Ir3Si4 in R-3m by MACE-MPA-0 (machine-learned potential) (remark: without LO-TO splitting) → maximum zone-center phonon frequency (no LO-TO splitting) 378 cm⁻¹
Sc5Sb4Se in #87, [100] axis strained uniaxially by +0.75% by r²SCAN → atomic volume 24.6 Å^3/atom